We ran HSE06+D3(BJ)//r2SCAN+rVV10 on a single Ir adatom on bare Ge(100), with buckled dimers (p(2×2)) (remark: the same calculation in r2SCAN+rVV10 missed its lab check on metal adatoms; the adatom is metastable, as it's lower once it enters or rearranges the surface) and found that its ΔE_ads from the free atom (negative = exothermic) is -5.222 eV.
When a single ruthenium adatom on two pseudomorphic layers of Pd on Ru(0001) is calculated with PBEsol (remark: the same calculation in r2SCAN+rVV10 missed its lab check on metal adatoms; the added element's arrangement is assumed), the ΔE_ads from the free atom (negative = exothermic) is -4.457 eV.